reaction Ni(dmap)2* → Ni(dmap)* + dmap* on Ni/Si-terminated NiSi(111) precovered with 10.4 O per nm², 1.54 nm² cell, dmap: 1-dimethylamino-2-propoxide by harmonic transition-state theory on RPBE//rev-vdW-DF2 (remark: the surface itself rearranges; the layer rearranges into a lower form than its reference; the layer has a lower arrangement that the search missed; the barrier may be far too high, as the path may not begin at the reactant's lowest pose; counts from the reactant's rearranged layer; the top may be too high, as its layer is in a higher form than the reactant's; may include a further rebuilding of the surface; a lower path may have been missed) => log₁₀(k_−1/s⁻¹), reverse step, per site with θ = 1 for each reacting adsorbate, T = 300 °C -26.4
reaction NH<sub>3</sub>* + F* → NH<sub>2</sub>* + HF* on Al/Cu-terminated θ-CuAl<sub>2</sub>(101) by harmonic transition-state theory on r²SCAN+rVV10//rev-vdW-DF2 (remark: the same calculation in rev-vdW-DF2 missed its lab check on barriers) => log₁₀(k_−1/s⁻¹), reverse step, per site with θ = 1 for each reacting adsorbate, T = 300 °C 10.9
the reaction CH3CHCH2* → CH2CHCH2* + H* on Si-terminated PtSi(011) (axes b < a < c) precovered with 15.8 Si per nm², 1.58 nm² cell by harmonic transition-state theory on rev-vdW-DF2 (remark: this method missed its lab check on clean surfaces' barriers; the surface itself rearranges; the layer rearranges into a lower form than its reference; an adsorbed state may be short-lived; the barrier may be too high, as the path starts above the reactants' lowest state; the search may have missed a lower arrangement of the layer) => log₁₀(k_−1/s⁻¹), reverse step, per site with θ = 1 for each reacting adsorbate, T = 300 °C -1.2
CH<sub>3</sub>CH<sub>2</sub>OH* → CH<sub>2</sub>CH<sub>2</sub>OH* + H* step on the (111) facet of Ir precovered with 1.9 hfac per nm², 1.61 nm² cell, hfac: hexafluoroacetylacetonate by harmonic transition-state theory on RPBE//rev-vdW-DF2 => log₁₀(k_−1/s⁻¹), reverse step, per site with θ = 1 for each reacting adsorbate, T = 300 °C 11.4
reaction Al(CH3)3* → Al(CH3)2* + CH3* on Al-terminated RuAl(100) precovered with 3.1 (Cp) per nm², supercell area of 1.61 nm² by harmonic transition-state theory on r²SCAN+rVV10//rev-vdW-DF2 (remark: the same calculation in rev-vdW-DF2 missed its lab check on clean surfaces' barriers; an adsorbed state may be short-lived; the barrier may be far too high, as the path may not begin at the reactant's lowest pose) => log₁₀(k_−1/s⁻¹), reverse step, per site with θ = 1 for each reacting adsorbate, T = 300 °C -2.7
the reaction RhCp(CO)2* + H* → Rh(CO)2* + CpH* on Rh(100) by harmonic transition-state theory on r²SCAN+rVV10//rev-vdW-DF2 (remark: the same calculation in rev-vdW-DF2 missed its lab check on barriers; the saddle is only one stage's, and another may be higher; DFT didn't follow the whole path) => log₁₀(k_−1/s⁻¹), reverse step, per site with θ = 1 for each reacting adsorbate, T = 300 °C 3.7
reaction CO2* → CO* + O* on Si-terminated tetragonal MoSi2(112) precovered with 9.7 CO per nm², supercell area of 1.24 nm² by harmonic transition-state theory on r²SCAN+rVV10//rev-vdW-DF2 (remark: the same calculation in rev-vdW-DF2 missed its lab check on clean surfaces' barriers; the surface itself rearranges; the layer rearranges into a lower form than its reference; an adsorbed state may be short-lived; the layer has a lower arrangement that the search missed; the layer rearranges into a higher form than its reference, and a lower one may exist; may include a further rebuilding of the surface; the products may have a lower form, or attract; may be too fast, as any rise to the separated fragments isn't counted) => log₁₀(k_−1/s⁻¹), reverse step, per site with θ = 1 for each reacting adsorbate, T = 300 °C 13.1
SiH<sub>4</sub>* + Cl* → SiH<sub>3</sub>* + HCl* at the Si-terminated (10-12) facet of TaSi<sub>2</sub> with 9.2 Cl per nm² already preadsorbed, supercell area of 1.53 nm² by harmonic transition-state theory on RPBE//rev-vdW-DF2 (remark: the surface itself rearranges; the layer rearranges into a higher form than its reference, and a lower one may exist; the layer has a lower arrangement that the search missed; the barrier may be too high, as the path starts above the reactants' lowest state; may include a further rebuilding of the surface; the layer is metastable; only an estimate, as no saddle converged) => log₁₀(k_−1/s⁻¹), reverse step, per site with θ = 1 for each reacting adsorbate, T = 300 °C -14.6